Simulation summary

When the (111) surface of Au [Fm-3m] (7.1 Å film) is calculated with DFT-LDA (remark: doubtful: it includes the strain energy of another functional's geometry), the surface energy is 1.17 J/m². In the lab, Au (Fm-3m) shows a mean surface energy of 1.41 J/m² (at melting point, in vacuum, zero creep). We ran MS2 on Sc2In3AlN6 [#156] and found that its computed widest gap near the Fermi level is 1.378 eV and its computed gap between filled and empty levels is 1.378 eV. When Sn substituting for Al (site 2 of 4) in Al4HfZrC5 [Cm] (1 in 12) is calculated with DFT (PBE), the substitution energy is 2.03 eV. When Ir substituting for Ru in RuCuGa4 [Pmmm] (1 in 4) is calculated with DFT-LDA, the density of states within about 0.4 eV of the Fermi level is 0.359 states/eV per atom.